First-principles data

With r²SCAN, we obtain for TlZr₂O₂ (No. 139) a formation enthalpy of -2.23 eV atom⁻¹.
Calculations on MgTi₄Mn₂ (No. 166) with r²SCAN yield a formation enthalpy of 0.01 eV atom⁻¹.
Calculations on Co₂Zn₃Sb₄ (No. 12) with r²SCAN+rVV10 yield a formation enthalpy of 0.09 eV atom⁻¹.
With r²SCAN+rVV10, we obtain for Hf₂Se₅ (No. 166) a formation enthalpy of -1.08 eV atom⁻¹.
Calculations on V₂OI₂ (No. 139) with r²SCAN+rVV10 yield a formation enthalpy of -1.25 eV atom⁻¹.
With r²SCAN+rVV10, we obtain for Zr₃Se₅ (No. 4) a formation enthalpy of -1.59 eV atom⁻¹.
Calculations on La₅Al₅ThZr₄O₂₅ (No. 2) (no spin) with r²SCAN yield a formation enthalpy of -3.61 eV atom⁻¹.
Calculations on NbSeO₄ (No. 1) with r²SCAN+rVV10 yield a formation enthalpy of -1.95 eV atom⁻¹.